Calculated properties

[r2SCAN with spin–orbit coupling] Cu3AsSe4 (I-42m), electrons (remark: The undoped crystal's own electrons and holes change the coefficient by 10 μV/K or more up to 10²¹ per cm³ at 300 K, up to 10²¹ at 600 K and up to 10²¹ at 900 K, and the second set's often at heavier doping and lower temperature too. Those values, of which some even have their sign reversed, hang on the overlap, and on giving electrons and holes the same relaxation time. r2SCAN can close a real gap. HSE06 gives these bands no gap): thermopower S with 1e+18 carriers/cm³ at 300 K = 22 μV K⁻¹, thermopower S with 1e+19 carriers/cm³ at 300 K = 22 μV K⁻¹, thermopower S with 1e+20 carriers/cm³ at 300 K = 21 μV K⁻¹, thermopower S with 1e+21 carriers/cm³ at 300 K = 6 μV K⁻¹
[HSE06 with spin–orbit coupling] rhombohedral ScSiSe3 (R-3), electron carriers: thermopower S with 1e+18 carriers/cm³ at 300 K = -612 μV K⁻¹, thermopower S with 1e+19 carriers/cm³ at 300 K = -414 μV K⁻¹, thermopower S with 1e+20 carriers/cm³ at 300 K = -216 μV K⁻¹, thermopower S with 1e+21 carriers/cm³ at 300 K = -57 μV K⁻¹
[HSE06 with spin–orbit coupling] orthorhombic yttrium oxyfluoride (Pnma), hole transport: thermopower S with 1e+18 carriers/cm³ at 300 K = 672 μV K⁻¹, thermopower S with 1e+19 carriers/cm³ at 300 K = 474 μV K⁻¹, thermopower S with 1e+20 carriers/cm³ at 300 K = 281 μV K⁻¹, thermopower S with 1e+21 carriers/cm³ at 300 K = 134 μV K⁻¹
[HSE06 with spin–orbit coupling] BaLa2Ti3O10 (Cmcm), electrons: thermopower S with 1e+18 carriers/cm³ at 300 K = -473 μV K⁻¹, thermopower S with 1e+19 carriers/cm³ at 300 K = -275 μV K⁻¹, thermopower S with 1e+20 carriers/cm³ at 300 K = -88 μV K⁻¹
[r2SCAN with spin–orbit coupling] YNbPt2Sn2 (Pmn21), holes (remark: The undoped crystal's own electrons and holes change the coefficient by 10 μV/K or more up to 10¹⁸ per cm³ at 600 K and up to 10¹⁹ at 900 K, and the second set's often at heavier doping and lower temperature too. Those values, of which some even have their sign reversed, hang on the gap, and on giving electrons and holes the same relaxation time. HSE06 gives these bands a gap of 0.93 eV): thermopower S with 1e+18 carriers/cm³ at 300 K = 554 μV K⁻¹, thermopower S with 1e+19 carriers/cm³ at 300 K = 356 μV K⁻¹, thermopower S with 1e+20 carriers/cm³ at 300 K = 164 μV K⁻¹, thermopower S with 1e+21 carriers/cm³ at 300 K = 37 μV K⁻¹
[r2SCAN with spin–orbit coupling] CsCl-type thallium(I) iodide (Pm-3m), hole transport (remark: The undoped crystal's own electrons and holes change the coefficient by 10 μV/K or more up to 10¹⁸ per cm³ at 900 K, and the second set's often at heavier doping and lower temperature too. Those values hang on the gap, and on giving electrons and holes the same relaxation time. r2SCAN usually makes a gap too narrow. HSE06 gives these bands a gap of 1.26 eV): thermopower S with 1e+18 carriers/cm³ at 300 K = 654 μV K⁻¹, thermopower S with 1e+19 carriers/cm³ at 300 K = 460 μV K⁻¹, thermopower S with 1e+20 carriers/cm³ at 300 K = 292 μV K⁻¹, thermopower S with 1e+21 carriers/cm³ at 300 K = 148 μV K⁻¹
[r2SCAN with spin–orbit coupling] hexagonal CaHgSn (P63mc), electron carriers (remark: The undoped crystal's own electrons and holes change the coefficient by 10 μV/K or more up to 10²¹ per cm³ at 300 K, up to 10²¹ at 600 K and up to 10²¹ at 900 K, and the second set's often at heavier doping and lower temperature too. Those values hang on the overlap, and on giving electrons and holes the same relaxation time. r2SCAN can close a real gap. HSE06 gives these bands no gap): thermopower S with 1e+18 carriers/cm³ at 300 K = -43 μV K⁻¹, thermopower S with 1e+19 carriers/cm³ at 300 K = -44 μV K⁻¹, thermopower S with 1e+20 carriers/cm³ at 300 K = -51 μV K⁻¹, thermopower S with 1e+21 carriers/cm³ at 300 K = -40 μV K⁻¹
[HSE06 with spin–orbit coupling] triclinic TaSbF10 (P-1), hole transport (remark: The holes are so heavy that they may hop rather than move in bands, which the calculation assumes): thermopower S with 1e+18 carriers/cm³ at 300 K = 769 μV K⁻¹, thermopower S with 1e+19 carriers/cm³ at 300 K = 571 μV K⁻¹, thermopower S with 1e+20 carriers/cm³ at 300 K = 374 μV K⁻¹, thermopower S with 1e+21 carriers/cm³ at 300 K = 187 μV K⁻¹